First-principles data

At the HSE06 on r2SCAN geometries level, an O atom (bonded to 3 In; 2.98 Å from the defect) at an O vacancy holding two H (charge 0; as two H on metals; the missing O was bonded to 3 In; nearest metals In at 2.0 Å, In at 2.3 Å, In at 2.5 Å, Zn at 2.9 Å and In at 3.4 Å) in a-InZnO (In:Zn = 5:1) (remark: such values missed their lab check; a learned potential made the glass) shows a C_Q(¹⁷O) of 6.06 MHz. At the LAK on r2SCAN geometries level, an O atom (bonded to 3 In; 3.61 Å from the defect) at an O vacancy with one H 4.4 Å away (charge +1; as H on metal; the missing O was bonded to 1 In and 2 Ga; the metals nearest to the vacant site are Ga at 2.1 Å, Ga at 2.5 Å, In at 2.7 Å, In at 3.1 Å and Ga at 3.2 Å) in a-InGaO (In:Ga = 2:1) (remark: such values missed their lab check; a learned potential made the glass) shows a C_Q(¹⁷O) of 3.96 MHz. At the r2SCAN level, an O atom (bonded to 2 In and 1 Zn; 2.67 Å from the defect) at an O vacancy with one H 2.3 Å away (charge -1; as H on metal; the missing O was bonded to 1 In, 1 Ga and 1 Zn; the metals nearest to the vacant site are Ga at 1.6 Å, In at 1.8 Å, Zn at 2.6 Å, Zn at 2.9 Å and Ga at 3.4 Å) in amorphous In-Ga-Zn oxide (In:Ga:Zn = 2:1:1) (remark: such values missed their lab check; a learned potential made the glass; metals trap two of the electrons, and in HSE06 such forms are almost never as stable as charge +1) shows a C_Q(¹⁷O) of 3.28 MHz and a quadrupole asymmetry parameter η of 0.55. At the r2SCAN level, an O atom (bonded to 1 Ga and 2 Zn; 3.83 Å from the defect) at interstitial H (charge -1; as a hydroxyl; nearest metals Ga at 2.4 Å, Ga at 2.5 Å, Zn at 2.8 Å, Ga at 2.8 Å and Zn at 3.3 Å) in a-GaZnO (Ga:Zn = 1:2) (remark: such values missed their lab check; a learned potential made the glass; it may ionize in a larger cell; metals trap two of the electrons, and in HSE06 such forms are almost never as stable as charge +1; includes a lasting rearrangement of the glass) shows a C_Q(¹⁷O) of 5.49 MHz and a quadrupole asymmetry parameter η of 0.11. According to r2SCAN, an O atom (bonded to 3 Ga and 1 Zn; 3.46 Å from the defect) at interstitial H (charge -1; as a hydroxyl; nearest metals Ga at 2.4 Å, In at 2.4 Å, Ga at 2.5 Å, Zn at 2.6 Å and Ga at 2.7 Å) in a-In–Ga–Zn–O with cation ratio In:Ga:Zn = 1:4:1 (remark: such values missed their lab check; a learned potential made the glass; metals trap two of the electrons, and in HSE06 such forms are almost never as stable as charge +1) has a C_Q(¹⁷O) of -3.51 MHz and a quadrupole asymmetry parameter η of 0.50. At the LAK on r2SCAN geometries level, an O atom (bonded to 1 In and 2 Ga; 3.91 Å from the defect) at interstitial H (charge +1; as a hydroxyl; nearest metals Ga at 2.3 Å, Ga at 2.6 Å, Ga at 2.8 Å, Ga at 2.8 Å and Ga at 2.8 Å) in a-InGaO (In:Ga = 1:5) (remark: such values missed their lab check; a learned potential made the glass) shows a C_Q(¹⁷O) of 6.52 MHz. According to LAK on r2SCAN geometries, an O atom (bonded to 1 In and 2 Ga at 1.82 to 2.14 Å) in a-InGaO (In:Ga = 3:1) (pristine, quenched model 5) (remark: such values missed their lab check; a learned potential made the glass) has a C_Q(¹⁷O) of 5.29 MHz. At the LAK on r2SCAN geometries level, an O atom (bonded to 2 In and 1 Ga at 1.88 to 2.20 Å) in a-In–Ga–Zn–O with cation ratio In:Ga:Zn = 2:1:2 (pristine, quenched model 6) (remark: such values missed their lab check; a learned potential made the glass) shows a C_Q(¹⁷O) of 3.79 MHz.